Simulation summary

| Formula | System | Functional | Remark | Result |
|---|---|---|---|---|
| gaseous TiCl3(OEt) | name: trichloro(ethoxo)titanium | binary-encounter-Bethe (BEB) theory on Hartree-Fock orbitals with an ωB97M-V threshold | not checked against measurements; Hartree-Fock's electronic state may differ from DFT's | total electron ionization (EI) cross-section maximum 18.0 Å²; electron energy at which the ionization cross section peaks 78 eV |
| Ag solute at the fcc Rh Σ5 (001) twist grain boundary | on the Rh site under the strongest compression, 1 solute/0.72 nm² | r²SCAN | this method missed its lab check | impurity segregation energy with respect to the substitutional position in bulk Rh (negative = attractive) -0.01 eV |